Simulation summary

Q: What does LDA give for Ru$_{5}$RhPt$_{2}$(11$\bar{2}$0) surface (P3m1, trigonal) (5.4 Å film) (remark: doubtful: it includes the strain energy of another functional's geometry)?
A: The specific surface energy is 3.54 J/m².

Task: estimate the MS-B86bl result for SrCa$_{2}$Au$_{3}$(101) surface (P4/mmm, tetragonal) (3.4 Å film) (remark: doubtful: it includes the strain energy of another functional's geometry).
Answer: specific surface energy 0.76 J/m²

Q: What does GGA-PBEsol give for HfPd$_{5}$Cu$_{2}$(100) surface (I4/mmm, tetragonal) (10.0 Å film)?
A: The specific surface energy is 2.00 J/m².

Q: What does HISS give for Sc$_{2}$ZrCoCu$_{2}$Al$_{3}$(010) surface (Amm2, orthorhombic) (22.6 Å film) (remark: doubtful: it includes the strain energy of another functional's geometry)?
A: The specific surface energy is 1.55 J/m².